First-principles data

We ran r2SCAN on an Al3Cd gate electrode on hafnium oxide (remark: a learned potential made the glass; this method failed a lab check: effective work function on HfO₂) and found that its effective work function is 3.458 eV.